{"compound": "V_O–H complex near the m-HfO2(001)/a-SiO2 interface", "system": "a-SiO2 side of interface 1, d = 2.0 Å", "method": "r2SCAN", "remark": "one site in one model; one charge is only metastable; includes a wider rearrangement of the stack; the same calculation in HSE06 missed its lab check", "transition level above valence band of monoclinic HfO2 (+1/0) [eV]": 5.42}